First-principles data

Calculations on Ir2NiPt (I-4m2) with HSE06 yield a near-Fermi-level density of states (DOS, window half-width ≈ 0.4 eV) of 0.764 states/eV per atom.
With BEEF-vdW, we obtain for AgAuCu4 (Amm2) (1 + 1 superlattice) a near-Fermi-level density of states (DOS, window half-width ≈ 0.4 eV) of 0.275 states/eV per atom.
Calculations on Ni4BC (P-3m1) (2 + 2 superlattice) with HSEsol yield a near-Fermi-level density of states (DOS, window half-width ≈ 0.4 eV) of 0.296 states/eV per atom.
With HSE06, we obtain for Zr2Ge (I4/mcm) a near-Fermi-level density of states (DOS, window half-width ≈ 0.4 eV) of 0.391 states/eV per atom.
With r2SCAN, we obtain for W4B3C3 (Amm2) (1 + 1 superlattice) (remark: doubtful: the cells may differ in a second way, such as a distortion that only some of them made, so their differences needn't come from the stated change) a near-Fermi-level density of states (DOS, window half-width ≈ 0.4 eV) of 0.348 states/eV per atom.
With r2SCAN, we obtain for Au10CrTi (Pmma) (2 + 2 superlattice) a near-Fermi-level density of states (DOS, window half-width ≈ 0.4 eV) of 0.535 states/eV per atom, a spin polarization near the Fermi level of 21.97 % and a max. atomic spin moment m_s of 3.946 Bohr magnetons.
Calculations on AsSeU (P4/nmm) with LDA yield a near-Fermi-level density of states (DOS, window half-width ≈ 0.4 eV) of 1.936 states/eV per atom, a spin polarization near the Fermi level of 75.18 % and a max. atomic spin moment m_s of 1.923 Bohr magnetons. Experimentally, it has an ordered moment of 1.36 μB (for U, neutron diffraction).
Calculations on S2Ta (R-3m) with r2SCAN+D3(BJ) yield a near-Fermi-level density of states (DOS, window half-width ≈ 0.4 eV) of 0.458 states/eV per atom.
Calculations on ordered AlAs0.5P0.5 (P-3m1) (2 + 2 superlattice) with LAK yield a near-Fermi-level density of states (DOS, window half-width ≈ 0.4 eV) of 0.175 states/eV per atom.
Calculations on CoFe2Ni4Pd (P4/mmm) (1 + 1 superlattice) with AM05 yield a near-Fermi-level density of states (DOS, window half-width ≈ 0.4 eV) of 0.858 states/eV per atom, a spin polarization near the Fermi level of -56.12 % and a max. atomic spin moment m_s of 2.787 Bohr magnetons.
With rVV10, we obtain for 1T-PdSe2 a near-Fermi-level density of states (DOS, window half-width ≈ 0.4 eV) of 0.434 states/eV per atom, a G_H of 21.35 GPa, an E_VRH of 57.36 GPa, a c11 of 124.8 GPa, a c12 of 52.61 GPa and a c13 of 41.09 GPa.
Calculations on YbPtPb2 (P4/mmm) with TASK yield a near-Fermi-level density of states (DOS, window half-width ≈ 0.4 eV) of 0.402 states/eV per atom.